Computed values

| crystal | space group | system | theory | remark | calculated band gap [eV] |
|---|---|---|---|---|---|
| AlGaN$_{2}$ | P4/mmm, #123 | +0.5% axial strain in the [110] direction | HSE06@PBE | - | 2.34 |
| Pb$_{2}$Hg$_{2}$S$_{3}$Se | P3m1, #156 | at 4.5 gigapascals | HSE06@PBE | doubtful: the step to a band edge, which was taken from another method's bands, may not hold here | 1.18 |
| Mg$_{3}$Pd$_{3}$As$_{4}$ | P$\bar{4}$3m, #215 | - | r²SCAN | - | 0.00 |
| Cu$_{3}$Zn$_{2}$Al$_{5}$ | Cm, #8 | -2.4% axial strain in the [001] direction | PBEsol+D3(BJ) | - | 0.00 |